We ran rev-vdW-DF2 on the surface reaction C<sub>2</sub>H<sub>4</sub>(ads) + O(ads) → CH<sub>2</sub>CH(ads) + OH(ads) on Rh(100) and found that its transition-state C–H bond length for the bond being broken is 1.39 angstrom, its H-O bond length in the transition state (forming bond) is 1.23 angstrom, its magnitude of the imaginary frequency at the transition state in the rigid-slab approximation is 1469 cm⁻¹, its q<sub>Bader</sub>(ads) at the TS is -0.75 e and its change in forward activation energy on including zero-point energy is -0.11 eV.

When the reaction MoCp(CO)2(NO)* + O* → Mo(cyclo[CCHCHCHCH])(CO)2(NO)* + OH* on Mo(110) precovered with 11.4 O per nm² (cell cross-section 1.75 nm^2) is calculated with rev-vdW-DF2 (remark: the layer has a lower arrangement that the search missed; the layer rearranges into a higher form than its reference, and a lower one may exist), the transition-state C–H bond length for the bond being broken is 1.45 angstrom, the H-O bond length in the transition state (forming bond) is 1.12 angstrom, the magnitude of the imaginary frequency at the transition state in the rigid-slab approximation is 764 cm⁻¹, the q<sub>Bader</sub>(ads) at the TS is -1.74 e and the change in forward activation energy on including zero-point energy is -0.12 eV.

When the step Ir(acac)3* → Ir(CH<sub>3</sub>C(O)CC(CH<sub>3</sub>)O)(acac)2* + H* on the (111) face of iridium precovered by 3.7 CH<sub>3</sub> adsorbates per nm² (1.61 nm² cell, acac: acetylacetonate) is calculated with rev-vdW-DF2, the transition-state C–H bond length for the bond being broken is 1.55 angstrom, the magnitude of the imaginary frequency at the transition state in the rigid-slab approximation is 759 cm⁻¹, the q<sub>Bader</sub>(ads) at the TS is -0.57 e and the change in forward activation energy on including zero-point energy is -0.15 eV.

We ran rev-vdW-DF2 on Ni(N,N'-diisopropylacetamidinate)2* → Ni(CH<sub>3</sub>CH(CH<sub>2</sub>)NC(CH<sub>3</sub>)NCH(CH<sub>3</sub>)CH<sub>3</sub>)(N,N'-diisopropylacetamidinate)* + H* on Al/Ni-terminated NiAl(110) precovered with 1.8 CH<sub>3</sub>CH(CH<sub>2</sub>)CH<sub>3</sub> per nm² (1.64 nm² cell, iPr-amd: N,N'-diisopropylacetamidinate) and found that its transition-state C–H bond length for the bond being broken is 1.58 angstrom, its magnitude of the imaginary frequency at the transition state in the rigid-slab approximation is 1049 cm⁻¹, its q<sub>Bader</sub>(ads) at the TS is -1.05 e and its change in forward activation energy on including zero-point energy is -0.16 eV.

We ran rev-vdW-DF2 on CH<sub>3</sub>CH(CH<sub>2</sub>)CH<sub>3</sub>(ads) → CH<sub>3</sub>C(CH<sub>2</sub>)CH<sub>3</sub>(ads) + H(ads) on RuAl(110) with mixed Al/Ru termination and found that its transition-state C–H bond length for the bond being broken is 1.53 angstrom, its magnitude of the imaginary frequency at the transition state in the rigid-slab approximation is 720 cm⁻¹, its q<sub>Bader</sub>(ads) at the TS is -0.40 e and its change in forward activation energy on including zero-point energy is -0.10 eV.

We ran rev-vdW-DF2 on the reaction CH3CH(CH3)CH3* → CH3CH(CH2)CH3* + H* on Al-terminated γ-TiAl(110) precovered with 4.4 Al(CH3) per nm² (cell cross-section 1.37 nm^2) and found that its transition-state C–H bond length for the bond being broken is 1.60 angstrom, its magnitude of the imaginary frequency at the transition state in the rigid-slab approximation is 1132 cm⁻¹, its q<sub>Bader</sub>(ads) at the TS is -0.99 e and its change in forward activation energy on including zero-point energy is -0.19 eV.

We ran rev-vdW-DF2 on the reaction Ni(EtCp)2* → Ni(cyclo[C(CHCH3)CHCHCHCH])(EtCp)* + H* on Ni/Si-terminated NiSi(111) precovered with 1.3 (EtCp) per nm² (cell cross-section 1.54 nm^2) and found that its transition-state C–H bond length for the bond being broken is 1.62 angstrom, its magnitude of the imaginary frequency at the transition state in the rigid-slab approximation is 665 cm⁻¹, its q<sub>Bader</sub>(ads) at the TS is -0.83 e and its change in forward activation energy on including zero-point energy is -0.18 eV.

We ran rev-vdW-DF2 on CHC(ads) → C2(ads) + H(ads) on Ti<sub>5</sub>Si<sub>3</sub>(0001) with mixed Si/Ti termination (remark: the program warned about an electronic state) and found that its transition-state C–H bond length for the bond being broken is 1.48 angstrom, its magnitude of the imaginary frequency at the transition state in the rigid-slab approximation is 829 cm⁻¹, its q<sub>Bader</sub>(ads) at the TS is -2.12 e and its change in forward activation energy on including zero-point energy is -0.15 eV.

We ran rev-vdW-DF2 on the reaction Sc(acac)3* → Sc(CH3C(O)CHC(CH2)O)(acac)2* + H* on Sc/Si-terminated ScSi(010) (axes c < a < b) (acac: acetylacetonate) and found that its transition-state C–H bond length for the bond being broken is 1.70 angstrom, its magnitude of the imaginary frequency at the transition state in the rigid-slab approximation is 912 cm⁻¹, its q<sub>Bader</sub>(ads) at the TS is -2.52 e and its change in forward activation energy on including zero-point energy is -0.17 eV.